freestanding ZrO2 membrane with (001) faces and 4 cation layers, derived from the tetragonal P42/nmc polymorph, indices for (a, b, c) = (3.6, 3.6, 5.2) Å, 2 H2O(ads) per 26 Å² on each side
functional: r2SCAN+rVV10
remark: not checked against measurements
bulk energy of the parent phase with respect to monoclinic P21/c bulk: 60.9 meV per cation

amorphous In2O3, O atom (bonded to 3 In; to 4 In without the defect; 3.90 Å from the defect) at an O vacancy (charge +2; the missing O was bonded to 4 In; nearest metals In at 2.1 Å, In at 2.2 Å, In at 2.3 Å, In at 2.7 Å and In at 3.5 Å)
functional: r²SCAN
remark: not checked against measurements; a learned potential made the glass; the structure isn't a minimum in HSE06; includes a lasting rearrangement of the glass; without the cell's charged background, about 0.2 eV higher per unit of positive charge; with the core hole its sign may differ
initial-state O 1s core-level binding energy shift relative to the O average in the defect-free film: -0.08 eV
initial-state ΔBE(O 1s) vs. the same atom without the defect: -0.37 eV

SiO2 on Si(001) (model 2), Si dangling bond (backed by three Si, a centre of the Pb family) near the interface, 1.1 Å into the Si from interface 1
functional: HSE06
remark: one site in one model
total spin moment in charge state 0: 1 μB
nearest-neighbor distance of the Si atom, to Si, charge state 0: 2.343 angstrom
IAO partial charge on Si (charge state 0): -0.10 e
Hirshfeld spin on the main spin-bearing atom, Si, q = 0: 0.57 μB

reaction Ru(Me-amd)2* → Ru(Me-amd)* + Me-amd* on Ru/Si-terminated CsCl-type RuSi(110), Me-amd: N,N'-dimethylacetamidinate
functional: harmonic transition-state theory on RPBE//rev-vdW-DF2
remark: the barrier may be far too high, as the path may not begin at the reactant's lowest pose
200 °C forward rate constant, log10(k/s⁻¹): 7.6
300 °C forward rate constant, log10(k/s⁻¹): 8.8
400 °C forward rate constant, log10(k/s⁻¹): 9.6
300 °C reverse rate constant per site at unit coverages, log10(k/s⁻¹): 6.3

wurtzite ZnO (space group P63mc), F on O's site next to N on O's site, charge 0, Cs symmetry, atom: the defect's N, with 4 Zn as neighbours
functional: r²SCAN
on-site force constant along the stiffest axis (all other atoms fixed): 21.8 eV/Å²
self-force constant along the middle principal axis with the rest of the lattice frozen: 19.2 eV/Å²
on-site force constant along the softest direction (all other atoms fixed): 14.5 eV/Å²

α-AlF3(01-12) with one extra AlF3 formula unit, ligand transfer F* + AlCl(CH3)2 → Cl* + AlF(CH3)2, which hands Cl to the added Al atom (originally bonded to 5 F), 1.92 nm² supercell
functional: transition-state theory on HSE06-D3(BJ)//r2SCAN+rVV10
remark: r2SCAN+rVV10 missed its lab check on barriers; a higher saddle may lie on the way; a more strongly bound state lies off this path; the barrier may be largely the molecule's release from another site; the products lie above the transition state
log10 of the rate constant (s⁻¹) from the adsorbed state at 150 °C: -7.2
log10 of the rate constant (s⁻¹) from the adsorbed state at 250 °C: -3.1
log10 of the rate constant (s⁻¹) from the adsorbed state at 350 °C: -0.3

amorphous InGaZnO4 generated with a cooling rate of 3 K/ps, Ga atom (bonded to 5 O; 3.70 Å from the defect) at an O vacancy holding one H (charge +1; as H on metal; the missing O was bonded to 2 Ga and 1 Zn; nearest metals Ga at 1.8 Å, Ga at 2.0 Å, Zn at 2.7 Å, Zn at 2.9 Å and Zn at 3.2 Å)
functional: r²SCAN
remark: not checked against measurements; a learned potential made the glass; without the cell's charged background, about 0.2 eV higher per unit of positive charge; with the core hole its sign may differ
initial-state Ga 1s core-level binding energy shift relative to the Ga average in the defect-free film: 0.17 eV
initial-state ΔBE(Ga 1s) vs. the same atom without the defect: -0.16 eV

4H-SiC, Ge substitutional on Si paired with interstitial H, 4H polytype, charge +1, Cs symmetry, local vibrational mode: the highest of 2, mainly a stretch of C-H
functional: r²SCAN
harmonic vibrational wavenumber: 2742 cm-1
wavenumber ν̃ in the harmonic approximation for ²H on the defect's H site: 2017 cm-1
wavenumber ν̃ in the harmonic approximation (C-13 rather than C-12 at a site 1.11 Å away from the defect's H): 2734 cm-1

a shorted capacitor of wurtzite Al0.67Sc0.33N (0001) between Rh-ended RhAl(001) electrodes, 8 cation planes thick, ordered alloy with zigzag chains of the rarer cation, CsCl-type RhAl strained to fit the film, abrupt single-domain model, at the interface that the polarization points toward
functional: r2SCAN+rVV10
remark: not checked against measurements; the electrode is strained by up to 5.3%
d(outermost film cations–first electrode plane): 2.03 angstrom
intralayer buckling of the electrode's 1st layer: 0.15 angstrom
net charge of the nearer electrode half by Bader partitioning, normalised to interface area: -4.78 e/nm²
average net Bader charge of the outermost N in the film: -2.14 e
greatest out-of-plane protrusion of the film's N atoms past its interfacial cation layer: -0.36 angstrom

GaEt3 adsorbed on a free monolayer of MoS2, coverage 0.72 per nm², intact
functional: ωB97M-V//r2SCAN+rVV10
remark: not checked against measurements
Ead (negative values indicate attraction to the surface): -0.87 eV

SiMe2(NMe2)2 adsorbed on α-quartz SiO2(0001) with 9.7 geminal silanols per nm², non-dissociative adsorption, θ = 0.70 nm⁻²
functional: RPBE-D3//r2SCAN+rVV10
remark: the same calculation in r2SCAN+rVV10 missed its lab check
Ead (negative values indicate attraction to the surface): -0.71 eV

breakdown of Rh(C2H5)F5 already adsorbed on rhodium (111) into RhF5* and C2H5*
functional: optB88-vdW//rev-vdW-DF2
remark: the same calculation in rev-vdW-DF2 missed its lab check; a much lower path may exist
activation energy from the adsorbed reactant: 1.37 eV

Heusler ScPt2Sn, r2SCAN-optimized geometry
functional: r2SCAN + SOC + Boltzmann transport with a constant mean free path
remark: not checked against measurements; the lattice has imaginary phonons at 295 K in one or more functionals
orbital magnetoresistance with the field perpendicular to the current (three-axis average, field × mean free path = 100 T nm): 1.3 %
orbital magnetoresistance with the field perpendicular to the current (three-axis average, field × mean free path = 1000 T nm): 44 %
longitudinal orbital magnetoresistance Δρ/ρ at Bℓ = 100 T nm, averaged over three axes: 0.61 %
longitudinal orbital magnetoresistance Δρ/ρ at Bℓ = 1000 T nm, averaged over three axes: 16 %

Σ7 (21-30)[0001] symmetric tilt grain boundary in hcp Hf
functional: RPBE
remark: the same calculation in r2SCAN missed its lab check; may depend on the cell's size
EGB: 0.687 J m-2

Nb3Rh (space group Pm-3n), r2SCAN-optimized geometry
functional: PBEsol + Boltzmann transport with a constant mean free path
remark: not checked against measurements
orbital magnetoresistance with the field perpendicular to the current (three-axis average, field × mean free path = 100 T nm): 2.2 %
orbital magnetoresistance with the field perpendicular to the current (three-axis average, field × mean free path = 1000 T nm): 36 %
longitudinal orbital magnetoresistance Δρ/ρ at Bℓ = 100 T nm, averaged over three axes: 1.0 %
longitudinal orbital magnetoresistance Δρ/ρ at Bℓ = 1000 T nm, averaged over three axes: 11 %

Ru(acac)2 + O → Ru(CH3C(O)CHC(CH2)O)(acac) + OH (all species adsorbed on Ru(10-15)), acac: acetylacetonate
functional: optB88-vdW//rev-vdW-DF2
remark: this method puts whole depositions too far uphill
reaction energy E_rxn, non-interacting separate adsorbates: -0.26 eV

gas-phase reaction [RhCl(CO)2]2 → 2 RhCl(CO)2
functional: PBE0-D3(BJ)
remark: not checked against measurements
dissociation enthalpy (T = 298 K): 234.1 kJ mol⁻¹
reaction entropy at 298 K and 1 bar: 206 J/(mol K)

non-crystalline Ga-Zn oxide of metal composition Ga:Zn = 5:1, O atom (bonded to 3 Ga at 1.86 to 1.90 Å) (the 2nd highest in coupling of 3 such), defect-free, melt-quenched sample 2
functional: r²SCAN
remark: such values missed their lab check; a learned potential made the glass
¹⁷O C_Q: 5.24 MHz
quadrupole asymmetry parameter η: 0.47

TaTe4 (space group P4/mcc), r2SCAN-optimized geometry
functional: PBEsol
remark: without dispersion, so weakly bound layers or chains may lie too far apart
a-axis ρ₀λ figure of merit in the constant-mean-free-path approximation: 72.7 ×10⁻¹⁶ Ω m²
resistivity–mean free path product for transport along c, constant-λ approximation: 23.0 ×10⁻¹⁶ Ω m²
resistivity scaling figure of merit ρλ (constant-λ approximation, from orientation-averaged σ): 42.3 ×10⁻¹⁶ Ω m²

clean β-Ga2O3(010), reaction Ga* + TaF5(g) → [1 Ta in Ga's place, with 2 F adsorbed]* + GaF3(g) at a top Ga atom (originally bonded to 3 O), 1.37 nm² supercell
functional: RPBE//r2SCAN+rVV10
remark: not checked against measurements; the surface is metastable, as it has a lower form
reaction energy of the conversion: -1.45 eV

clean Cu(111) surface, reaction TaCl5 → TaCl4* + Cl* at a full inhibitor layer of butanethiol (bound by BuSH → C4H9S* + ½ H2; 6.1 per nm²), less one molecule per cell,, surface cell area 1.48 nm²
functional: r2SCAN+rVV10
remark: not checked against measurements
ΔE‡ relative to the separated reactants: 0.18 eV
ΔE‡ (from the adsorbed state): 0.93 eV
inhibitor-induced shift in transition-state energy (inhibited minus uninhibited surface, each at its best site): 1.59 eV
final-state energy with products adsorbed, relative to reactants at infinite separation: 0.15 eV

gas-phase reaction Zn(CH2Ph)Cl → ZnCl + CH2Ph
functional: ωB97M-V//PBE0-D3(BJ)
remark: this method missed its lab check
BDE at 298 K: 255.5 kJ mol⁻¹
Gibbs free energy of reaction at 298 K and 1 bar: 208 kJ mol⁻¹
Gibbs free energy of reaction at 500 K and 1 bar: 174 kJ mol⁻¹
Gibbs free energy of reaction at 700 K and 1 bar: 139 kJ mol⁻¹

otherwise H-covered Si(001)-2×1 with rebonded SB steps, reaction SiH2Cl2(g) → SiHCl2* + H* (dissociative adsorption) at the two atoms of the upper terrace's last dimer (bare Si and bare Si), 4.73 nm² cell
functional: transition-state theory on HSE06-D3(BJ)//r2SCAN+rVV10 with a ωB97M-V cluster correction
remark: r2SCAN+rVV10 missed its lab check on barriers
log10 of the rate constant in s⁻¹ from the adsorbed state at 800 °C: 10.3
log10 of the rate constant in s⁻¹ from the adsorbed state at 1000 °C: 10.4

amorphous indium gallium zinc oxide with an atomic ratio of In:Ga:Zn = 2:1:1, Zn atom (bonded to 4 O; 2.69 Å from the defect) at interstitial H (charge -1; as a hydroxyl; nearest metals Ga at 2.4 Å, In at 2.5 Å, In at 2.6 Å, Zn at 2.7 Å and In at 3.0 Å)
functional: r²SCAN
remark: not checked against measurements; a learned potential made the glass; it may ionize in a larger cell; metals trap two of the electrons, and in HSE06 such forms are almost never as stable as charge +1; without the cell's charged background, about 0.2 eV higher per unit of positive charge; with the core hole its sign may differ
initial-state Zn 1s core-level binding energy shift relative to the Zn average in the defect-free film: -0.11 eV
initial-state ΔBE(Zn 1s) vs. the same atom without the defect: -0.24 eV

W on In's site near the interface of amorphous HfO2 on amorphous In3GaZn2O8, 1.3 Å into the amorphous In3GaZn2O8 from interface 1
functional: HISS
remark: one site in one model; a metastable level in HSE06; the glass itself may hold the carrier; includes a wider rearrangement of the stack; the same calculation in HSE06 missed its lab check
thermodynamic transition level ε(+3/+2) relative to the valence band maximum of amorphous In3GaZn2O8: 2.85 eV

the aqueous equilibrium [AuCl(H2O)] + Cl⁻ ⇌ [AuCl2]⁻ + H2O
functional: ωB97M-V/C-PCM//B3LYP-D4 with no outer waters
remark: the same calculation in ωB97M-V/SMD missed its lab check
decadic logarithm of the complexation constant at 25 °C: 12.4

Ca/Ge co-doped zinc-blende AlN (12.5% Ca and 12.5% Ge, as fractions of cation sites), no applied stress, one SQS realization with cell contents Al36Ca6Ge6N48
functional: PBEsol
remark: not checked against measurements
total energy relative to the wurtzite structure: 29.1 meV per formula unit

gas-phase dissociation ReO2(OMe)⁻ → ReO(OMe) + O⁻
functional: ωB97M-V//ωB97X-D3(BJ)
remark: not checked against measurements
dissociation energy at 0 K: 6.99 eV

non-polar Pbcn phase of HfO2 with 12.5% of the cations replaced by Lu and 12.5% by Nb, no applied stress, one SQS realization with cell contents Hf24Lu4Nb4O64
functional: LDA
remark: not checked against measurements
calculated energy gap (counting any defect levels): 3.51 eV

reaction Ir(cod)Cp(g) + 5/4 CH3CH(CH3)OH(g) → Ir(s) + 13/8 cod(g) + 5/4 CH3C(CH2)OH(g), cod: 1,5-cyclooctadiene
functional: CCSD(T) with measured sublimation enthalpies
reaction enthalpy ΔH at T = 298 K: 1.04 eV

dissociation of adsorbed SiHBr3 into adsorbed SiHBr2 and Br on Mo(110)
functional: harmonic transition-state theory on r2SCAN+rVV10//rev-vdW-DF2
remark: the same calculation in rev-vdW-DF2 missed its lab check on barriers; it probably has a faster way to split
200 °C forward rate constant, log10(k/s⁻¹): 12.3
300 °C forward rate constant, log10(k/s⁻¹): 12.4
400 °C forward rate constant, log10(k/s⁻¹): 12.4
300 °C reverse rate constant per site at unit coverages, log10(k/s⁻¹): -13.1
base-10 logarithm of the reactive sticking coefficient at 300 °C: 0.0

reaction YCl3(g) + Si2H6(g) → Y(SiH3)Cl2(g) + SiH3Cl(g)
functional: transition-state theory with Eckart tunneling on ωB97M-V//ωB97X-D3(BJ)
remark: not checked against measurements
base-10 logarithm of the high-pressure-limit probability of reaction per collision at 100 °C: -18.9
base-10 logarithm of the high-pressure-limit probability of reaction per collision at 200 °C: -15.9
base-10 logarithm of the high-pressure-limit probability of reaction per collision at 300 °C: -13.9
base-10 logarithm of the high-pressure-limit probability of reaction per collision at 400 °C: -12.6